1. La2OS2 (space group Ibam): r2SCAN+D3(BJ)-ATM electron effective mass m* 0.46 m₀